DFT results

## Si dangling bond (backed by two N and one O) near the interface of SiO2 on Si3N4, 0.7 Å into the a-Si3N4 from interface 2
HSE06 hybrid DFT results
remark: one site in one model; this method missed its lab check; includes rebonding
vertical trap level ET − EV(a-Si3N4) for charge 0 → -1: 4.22 eV
lattice relaxation energy following the vertical 0 → -1 transition: 1.85 eV
vertical trap level ET − EV(a-Si3N4) for charge -1 → 0: 0.54 eV
lattice relaxation energy following the vertical -1 → 0 transition: 1.83 eV
ΔQ (0/-1): 5.5 amu^½ Å